amorphous InGaZnO4 cooled from the melt at 3 K/ps, O atom (bonded to 2 In, 1 Ga and 1 Zn; 3.83 Å from the defect) at interstitial H (charge -1; as a hydroxyl; nearest metals Zn at 2.5 Å, Zn at 2.6 Å, Ga at 2.7 Å, Zn at 2.8 Å and Ga at 3.2 Å)
functional: DFT-r2SCAN
remark: such values missed their lab check; a learned potential made the glass; metals trap two of the electrons, and in HSE06 such forms are almost never as stable as charge +1; includes a lasting rearrangement of the glass; the sign means little, as η is near 1
quadrupole coupling C_Q of ¹⁷O: 3.67 MHz
field-gradient asymmetry η: 0.94

amorphous In-Ga-Zn-O (In:Ga:Zn = 2:1:1), O atom (bonded to 3 In and 1 Ga; 2.92 Å from the defect) at an O vacancy (charge +2; the missing O was bonded to 2 In and 1 Ga; nearest metals In at 2.2 Å, Ga at 2.9 Å, Zn at 3.2 Å, In at 3.4 Å and Ga at 3.8 Å)
functional: HSE06 on r2SCAN geometries
remark: such values missed their lab check; a learned potential made the glass
quadrupole coupling C_Q of ¹⁷O: -2.84 MHz

amorphous In-Ga-Zn-O (In:Ga:Zn = 4:2:3), O atom (bonded to 2 In and 2 Zn; 3.38 Å from the defect) at an O vacancy holding one H (charge -1; as H on metal; the missing O was bonded to 1 In, 1 Ga and 2 Zn; nearest metals In at 1.4 Å, In at 2.1 Å, In at 2.1 Å, Zn at 3.0 Å and Ga at 3.4 Å)
functional: LAK on r2SCAN geometries
remark: such values missed their lab check; a learned potential made the glass; metals trap two of the electrons, and in HSE06 such forms are almost never as stable as charge +1
quadrupole coupling C_Q of ¹⁷O: -1.78 MHz

amorphous In-Ga-Zn-O (In:Ga:Zn = 1:1:4), O atom (bonded to 3 Zn; 3.17 Å from the defect) at an O vacancy (charge +2; the missing O was bonded to 1 In and 3 Zn; nearest metals Zn at 1.9 Å, Zn at 2.1 Å, In at 2.2 Å, Zn at 2.5 Å and Zn at 3.6 Å)
functional: LAK on r2SCAN geometries
remark: such values missed their lab check; a learned potential made the glass
quadrupole coupling C_Q of ¹⁷O: 4.75 MHz